Computed values

Ir2Al3 (P-3m1), neutral interstitial aluminum (Al(i)), aluminum-rich, 45 atoms/cell | PBEsol (remark: doubtful) | ΔEf: -1.11 eV
InGa4P2Sb3 (R3m), neutral P interstitial, 30-atom cell, from the pure elements | BLYP (remark: doubtful: it includes the strain energy of another functional's geometry) | ΔEf: 3.60 eV
Ir2AuTe4 (Fd-3m), neutral tellurium monovacancy (V(Te)), 56-atom supercell, elemental reference states | PET-OMAD-S (machine-learned potential) | ΔEf: 2.79 eV
ordered HfS0.75Se0.75Te0.5 (P1), neutral antisite tellurium on the selenium sublattice (Te(Se)) (site 2 of 3), 24-atom supercell, elemental reference states | rev-vdW-DF2 (remark: doubtful: it includes the strain energy of another functional's geometry) | ΔEf: 0.90 eV
RhPt2Ga2 (P-3m1), neutral antisite gallium on the platinum sublattice (Ga(Pt)), 45-atom supercell, elemental reference states | PET-OMat-S (machine-learned potential) | ΔEf: 1.20 eV
LiAgAl2S4 (I-4), neutral aluminum monovacancy (V(Al)) (site 2 of 2), 32-atom supercell, elemental reference states | HSE06 (remark: doubtful: it includes the strain energy of another functional's geometry) | ΔEf: 8.03 eV
Sc4Sb2PS (P2/m), neutral scandium monovacancy (V(Sc)) (next to 2 P, 1 S and 3 Sb), 32-atom supercell, elemental reference states | HSE06 (remark: doubtful: it includes the strain energy of another functional's geometry) | ΔEf: 3.25 eV
Mg2Y3 (P4/mmm), neutral magnesium monovacancy (V(Mg)) (site 1 of 2), yttrium-rich, 40 atoms/cell | PBEsol | ΔEf: 1.41 eV